Q: What does AM05 give for the (010) facet of LaY₂RhPd₂Sn₃ [Amm2] (12.9 Å film) (remark: doubtful: it includes the strain energy of another functional's geometry)?
A: The surface formation energy is 1.37 J/m^2.

Q: What does PET-OMAD-S (machine-learned potential) give for the (001) facet of RbCuTe₃ [C2/c] (7.7 Å film)?
A: The surface formation energy is 0.17 J/m^2.

Q: What does PBEsol give for the (010) surface of NbW3Mo8 [Cmmm] (14.1 Å film)?
A: The surface formation energy is 3.79 J/m^2.

Q: What does mBEEF give for the (10-11) facet of Nb₃W₄ [R-3m] (7.7 Å film) (remark: doubtful: it includes the strain energy of another functional's geometry)?
A: The surface formation energy is 3.40 J/m^2.

Task: estimate the rev-vdW-DF2 result for the (110) facet of Ir₂Rh [P4/mmm] (7.6 Å film) (remark: doubtful: it includes the strain energy of another functional's geometry).
Answer: surface formation energy 3.28 J/m^2

Task: estimate the MS-PBEl result for the (100) facet of cerium fluorosulfide (CeSF) [P4/nmm] (13.6 Å film) (remark: doubtful: it includes the strain energy of another functional's geometry).
Answer: surface formation energy 0.49 J/m^2

Q: What does PET-OMAD-S (machine-learned potential) give for the (11-20) surface of SrAl [R-3m] (4.5 Å film)?
A: The surface formation energy is 0.65 J/m^2.

Task: estimate the SevenNet-l3i5 (machine-learned potential) result for the (001) facet of Zr₄CuSe₄S₄ [F-43m] (15.6 Å film).
Answer: surface formation energy 0.40 J/m^2

Q: What does MACE-MPA-0 (machine-learned potential) give for the (10-10) facet of dinickel silicide (Ni₂Si) [P-62m] (22.1 Å film)?
A: The surface formation energy is 2.28 J/m^2.

Task: estimate the PBEsol result for the (0001) facet of C40 chromium disilicide (6.3 Å film).
Answer: surface formation energy 2.18 J/m^2

Task: estimate the BEEF-vdW result for the (010) facet of LiSrAs [Pnma] (9.0 Å film) (remark: doubtful: it includes the strain energy of another functional's geometry).
Answer: surface formation energy 0.70 J/m^2

Task: estimate the HSE06 result for the (100) surface of TlInF3 [I4/mmm] (4.3 Å film).
Answer: surface formation energy 0.17 J/m^2

Task: estimate the PET-OMat-S (machine-learned potential) result for the (100) surface of MnPt2Cu6 [C2/m] (21.0 Å film) (remark: not the ground state).
Answer: surface formation energy 1.70 J/m^2

Task: estimate the HSE06 result for the (101) surface of Sc5CoAg4 [P4/mmm] (9.6 Å film) (remark: doubtful: it includes the strain energy of another functional's geometry).
Answer: surface formation energy 1.53 J/m^2

Q: What does HSE06 give for the (11-20) facet of LaAuSi [P-6m2] (10.8 Å film) (remark: doubtful: it includes the strain energy of another functional's geometry)?
A: The surface formation energy is 1.28 J/m^2.

Q: What does LDA+U give for the (001) facet of ferrous niobate (FeNb₂O₆) [C2/m] (17.9 Å film) (remark: doubtful: it includes the strain energy of another functional's geometry)?
A: The surface formation energy is 1.40 J/m^2.

Task: estimate the HISS result for the (010) surface of Cu2V2O7 [Fdd2] (5.1 Å film) (remark: not the ground state; doubtful: it includes the strain energy of another functional's geometry).
Answer: surface formation energy 0.40 J/m^2

Task: estimate the LDA result for the (11-20) surface of SrMg2F6 [P-31m] (7.9 Å film).
Answer: surface formation energy 0.93 J/m^2

Q: What does r2SCAN give for the (10-10) facet of UCoSn [P-62m] (12.0 Å film) (remark: doubtful: it includes the strain energy of another functional's geometry)?
A: The surface formation energy is 1.39 J/m^2.

Task: estimate the PBEsol result for the (10-10) facet of MgHf₂Ni₄Al [P-3m1] (10.7 Å film).
Answer: surface formation energy 2.50 J/m^2

Task: estimate the rVV10 result for the (101) facet of MgNb₂Ir₃ [P4/mmm] (11.3 Å film) (remark: doubtful: it includes the strain energy of another functional's geometry).
Answer: surface formation energy 2.54 J/m^2

Q: What does HSE06 give for the (100) facet of RbAuSeS₂ [C2/c] (9.1 Å film) (remark: doubtful: the cells may differ in a second way, such as a distortion that only some of them made, so their differences needn't come from the stated change)?
A: The surface formation energy is 0.14 J/m^2.

Q: What does HSE06 give for the (010) surface of Cs2Cu2SSe [Amm2] (5.4 Å film)?
A: The surface formation energy is 0.16 J/m^2.

Task: estimate the vdW-DF2 result for the (110) facet of zinc monoxide (ZnO) [I4/m] (11.6 Å film) (remark: doubtful: it includes the strain energy of another functional's geometry).
Answer: surface formation energy 0.53 J/m^2